First-principles data

| compound | system | functional | mass-weighted displacement ΔQ between the charge states (-1/-2) [amu^½ Å] | largest displacement of an atom between the charge states (-1/-2) [Å] |
|---|---|---|---|---|
| 4H-SiC | Mg-C pair (Mg$_{\mathrm{Si}}$–C$_{\mathrm{Si}}$), Si_k–Si_k site pair, M(q = -1) = 1 μ_B, M(q = -2) = 0 μ_B | HSE06 | 0.78 | 0.07 |